formula & space group & case & method & remark & result \\
\hline
CuLaMgP$_2$ & P3m1, No. 156 & (11-20) plane strained biaxially by -2.4%, remaining dimensions unchanged & DFT (LDA) & - & strain-induced change in total energy 15.90 meV per atom; ⟨σ$_∥$⟩ (tension positive) -5.676 GPa \\
ordered Ba$_{0.75}$Sr$_{0.25}$Cl$_2$ & Pm-3m, No. 221 & - & DFT (r2SCAN) & - & calculated bandgap 5.60 eV \\
ordered Ba$_{0.5}$Sr$_{0.5}$CuP & P-3m1, No. 164 & - & PET-OMAD-S (machine-learned potential) & - & E$_{form}$ -0.81 eV/atom \\
TlPF4 & C2 & - & DFT (r2SCAN) & - & mean atomic volume 18.1 Å3/atom \\
CuPtY$_2$ & Amm2, No. 38 & - & BEEF-vdW & - & E$_{form}$ -0.79 eV/atom \\
CoCrCuS$_4$ & P222, No. 16 & - & hybrid DFT (HSE06) & doubtful & net magnetization 0.29 μ_B/atom \\
LiMgPdSn-type CoFeSiV & - & - & BEEF-vdW & - & density of states within about 0.2 eV of the Fermi energy 0.488 states/eV per atom; average Fermi velocity 1.890 10⁵ m/s; near-E$_F$ spin polarization 85.89 %; max. atomic spin moment m$_s$ 1.089 μB \\
ordered Sn$_{0.5}$Ge$_{0.5}$ & P-6m2, No. 187 & -1% uniaxial deformation along [0001] & DFT (LDA) & - & mean atomic volume 27.9 Å3/atom \\
Hf2TaSn & Ama2 & - & DFT (r2SCAN) & - & mean atomic volume 20.5 Å3/atom \\
Sc2TiN3 & Immm & - & DFT (r2SCAN) & - & density of states within about 0.2 eV of the Fermi energy 0.235 states/eV per atom; direction-averaged ω$_p$ 4.943 eV; (ρλ)_avg over directions 13.45 10⁻¹⁶ Ω m² \\
Tl3In2Cl2Br3 & Cm & +2.4% biaxial strain in the (001) plane & DFT-PBEsol & - & mean atomic volume 33.8 Å3/atom \\
Al$_2$CTi$_6$ & P-62m, No. 189 & - & GAM & - & density of states within about 0.2 eV of the Fermi energy 0.633 states/eV per atom \\